Simulation summary

Compound; Space group; System; Method; Remark; Activation energy of diffusion at a fixed vacancy concentration [eV]
NbC; #225; vacancy-assisted Re migration, Nb-site substitutional–vacancy pair, vacancy also on the Nb site; DFT (r2SCAN); this method missed its lab check; 4.06
OsAl; #221; vacancy-assisted Sb migration, Os-site substitutional–vacancy pair, vacancy also on the Os site; PBEsol on r2SCAN geometries; "the same calculation in r2SCAN missed its lab check; an upper bound"; 2.95
Ti₅Si₃; #193; vacancy-assisted Sb migration, starting from Sb_Ti + V_Ti, lowest-energy pair with Sb moved to the Si site; DFT (r2SCAN); "this method missed its lab check; an upper bound"; 1.95
HfC; #225; vacancy-assisted Zn migration, C-site substitutional–vacancy pair, vacancy also on the C site; DFT (r2SCAN); this method missed its lab check; 3.67
PtAl2; Fm-3m; Na migration by the vacancy mechanism, on Al's site, paired with a vacancy of Al; optB86b-vdW on r2SCAN geometries; the same calculation in r2SCAN missed its lab check; 0.59
NbN; #187; vacancy-assisted Li migration, Nb-site substitutional–vacancy pair, vacancy also on the Nb site; DFT (r2SCAN); this method missed its lab check; 1.50
RhSi; #62; vacancy-assisted Mo migration, at a Rh lattice site with a paired Rh vacancy, cell axes ordered b < a < c; RPBE on r2SCAN geometries; "the same calculation in r2SCAN missed its lab check; an upper bound"; 2.33
V₂N; #162; vacancy-assisted Ga migration, V-site substitutional–vacancy pair, vacancy also on the V site; optB86b-vdW on r2SCAN geometries; the same calculation in r2SCAN missed its lab check; 2.36